PET-OMAD-S+D3(BJ) (machine-learned potential) gives a sheet of β-GaSe [P63/mmc] (3 layers) a cleaving energy of 0.49 J/m^2.